First-principles data

one adsorbed P atom on an Mg(0001) substrate by r2SCAN+rVV10 => adatom–Mg bond length (shortest) at the most stable site 2.44 Å, adatom height at the lowest-energy site, relative to the outermost atom of the clean surface 1.42 Å, adatom local spin magnetic moment, magnitude, by Hirshfeld analysis at the energetically most favorable site 0.00 μB